Calculated properties

| crystal | symmetry | functional | real part of the dielectric function at 633 nm | imaginary part of the relative permittivity at 633 nm |
|---|---|---|---|---|
| Ir5Sc4Ca | P4/mmm, no. 123 | r²SCAN | -10 | 10 |
| SnBa4TeI2 | P2/m, no. 10 | r2SCAN+rVV10 | 6.1 | 4.1 |
| Zn2ZrHf3 | P4/mmm, no. 123 | r²SCAN | 1.3 | 22 |
| Au2Mg7 | P-3m1, no. 164 | r²SCAN | -24 | 16 |